| Formula | Symmetry | Case | Functional | Density of states N(E) averaged over approximately EF ± 0.4 eV [states/eV per atom] |
|---|---|---|---|---|
| Ag2Zn5Al | I4/mmm | Li substituting for Zn (next to 4 Ag, 2 Al and 6 Zn), 1 in 20 | hybrid DFT (HSE06) | 0.245 |
| tetragonal titanium rhodium silicide (Ti2RhSi2) | P4/mbm, No. 127 | Ge on the Si site (Ge_Si), 1 of 12 replaced | DFT (r2SCAN) | 0.507 |